Calculated properties

Q: What does PBEsol give for TiCoCu2 (P4mm, no. 99) (remark: doubtful)?
A: The D(E) averaged from about 0.2 eV below to about 0.2 eV above EF is 0.564 states/eV per atom.

Task: estimate the LDA result for ZrPtGe (F-43m, no. 216).
Answer: harmonic mean of the directional hole effective masses 0.395 m_e, G_Hill 66.92 GPa, E_Hill 177.3 GPa, elastic tensor component C11 235.3 GPa and elastic tensor component C12 135.1 GPa

Q: What does PBEsol+D3(BJ) give for GaAlO3 (Cm, no. 8) (remark: doubtful)?
A: The harmonic mean of the directional hole effective masses is 3.836 m_e.

Q: What does r2SCAN give for YInO3 (yttrium indate) (R32, no. 155)?
A: The G_Hill is 63.71 GPa, the E_Hill is 168.9 GPa, the elastic tensor component C11 is 272.1 GPa, the elastic tensor component C12 is 140.5 GPa and the elastic tensor component C13 is 112.6 GPa.

Task: estimate the r2SCAN+D3(BJ) result for ordered GaP0.75As0.25 (P-4m2, no. 115) ((001) in-plane biaxial strain of -1.6%).
Answer: strain energy per atom 5.080 meV atom⁻¹ and average in-plane stress (tensile positive) -2.462 GPa

Task: estimate the PBE+D3(BJ) result for AlIn5SbAs5 (Pm, no. 6) (remark: doubtful: it includes the strain energy of another functional's geometry).
Answer: formation energy per atom -0.2 eV/atom

Task: estimate the LDA result for ordered Sn0.125Ge0.625Si0.25 (P3m1, no. 156) (P3m1-ordered, unlike-pair fraction 40%).
Answer: calculated band-gap energy 0.0 eV

Q: What does MS2 give for TiFe2Co2Ni7 (P-4m2, no. 115)?
A: The D(E) averaged from about 0.4 eV below to about 0.4 eV above EF is 0.437 states/eV per atom, the spin polarization near the Fermi level is -30.96 % and the highest spin moment of any atom is 3.054 Bohr magnetons.